Computed values

- amorphous In-Ga oxide (In:Ga = 1:1), O atom (bonded to 2 In and 2 Ga at 1.92 to 2.28 Å), defect-free, quenched sample 1: DFT-r2SCAN (remark: such values missed their lab check; a learned potential made the glass) ¹⁷O QCC (C_Q) -2.63 MHz, quadrupolar asymmetry 0.81
- amorphous InGaZnO4 quenched at 270 K/ps, O atom (bonded to 1 In, 1 Ga and 2 Zn; 3.10 Å from the defect) at an O vacancy (charge 0; the missing O was bonded to 2 In and 2 Zn; nearest metals In at 1.4 Å, Zn at 2.0 Å, Zn at 2.0 Å, Zn at 3.3 Å and Ga at 3.3 Å): HSE06 on r2SCAN geometries (remark: such values missed their lab check; a learned potential made the glass; the structure isn't a minimum in HSE06; includes a lasting rearrangement of the glass) ¹⁷O QCC (C_Q) -2.14 MHz
- non-crystalline In–Ga–Zn oxide with [In]:[Ga]:[Zn] = 3:1:2, O atom (bonded to 1 In and 2 Zn; 3.43 Å from the defect) at an O vacancy (charge 0; the missing O was bonded to 1 In, 1 Ga and 2 Zn; nearest metals In at 1.4 Å, Zn at 1.8 Å, Zn at 2.6 Å, Ga at 3.0 Å and Ga at 3.6 Å): DFT-r2SCAN (remark: such values missed their lab check; a learned potential made the glass) ¹⁷O QCC (C_Q) 3.24 MHz, quadrupolar asymmetry 0.28
- amorphous ternary oxide containing indium and gallium in a mole ratio of 3 to 1, O atom (bonded to 3 In; 3.03 Å from the defect) at interstitial H (charge -1; as a hydroxyl; nearest metals In at 2.7 Å, In at 2.7 Å, In at 2.7 Å, In at 2.8 Å and In at 2.9 Å): DFT-r2SCAN (remark: such values missed their lab check; a learned potential made the glass; it may ionize in a larger cell; metals trap two of the electrons, and in HSE06 such forms are almost never as stable as charge +1) ¹⁷O QCC (C_Q) -2.45 MHz, quadrupolar asymmetry 0.81
- amorphous In-Ga-Zn oxide (In:Ga:Zn = 1:4:1), O atom (bonded to 2 In and 1 Ga; 2.58 Å from the defect) at interstitial H (charge +1; as a hydroxyl; nearest metals Ga at 2.5 Å, Zn at 2.5 Å, In at 3.0 Å, Ga at 3.4 Å and In at 3.4 Å): HSE06 on r2SCAN geometries (remark: such values missed their lab check; a learned potential made the glass) ¹⁷O QCC (C_Q) 4.48 MHz
- non-crystalline In–Ga–Zn oxide with [In]:[Ga]:[Zn] = 2:1:2, O atom (bonded to 2 Ga and 1 Zn; 2.90 Å from the defect) at interstitial H (charge -1; as H on metal; nearest metals Zn at 1.5 Å, Zn at 1.9 Å, Zn at 2.3 Å, In at 2.7 Å and Zn at 3.3 Å): HSE06 on r2SCAN geometries (remark: such values missed their lab check; a learned potential made the glass; usually not the lowest form at this charge; includes a lasting rearrangement of the glass) ¹⁷O QCC (C_Q) 4.06 MHz
- non-crystalline In–Ga–Zn oxide with [In]:[Ga]:[Zn] = 2:2:1, O atom (bonded to 1 In and 2 Ga; 3.79 Å from the defect) at interstitial H (charge +1; as a hydroxyl; nearest metals Ga at 2.4 Å, In at 2.5 Å, Ga at 2.7 Å, Ga at 2.8 Å and In at 3.2 Å): HSE06 on r2SCAN geometries (remark: such values missed their lab check; a learned potential made the glass) ¹⁷O QCC (C_Q) 5.60 MHz
- non-crystalline In–Ga–Zn oxide with [In]:[Ga]:[Zn] = 10:1:1, O atom (neighbours In at 2.11 Å (which has 6 O), In at 2.13 Å (4 O), In at 2.18 Å (6 O), In at 2.26 Å (5 O); 2.7 Å from the defect) at an O vacancy holding two H (charge 0; as two H on metals; the missing O was bonded to 4 In; nearest metals In at 2.1 Å, In at 2.2 Å, In at 2.3 Å, In at 2.3 Å and In at 3.4 Å): DFT-r2SCAN (remark: such values missed their lab check; a learned potential made the glass) ¹⁷O QCC (C_Q) -1.94 MHz, quadrupolar asymmetry 0.16